First-principles data

- tetragonal MgKP (space group No. 129): HSE computed direct band gap 2.56 eV
- LiCrSi2O6 (space group C2/c): r²SCAN+rVV10 computed direct band gap 3.32 eV
- orthorhombic CdNaSb (space group No. 62): HSEsol computed direct band gap 0.63 eV, crystal density 5.42 g/cc, energy above the convex hull of competing phases 5 meV per atom
- monoclinic RuNi₂Li₃O₆ (space group No. 12): r²SCAN+U computed direct band gap 1.20 eV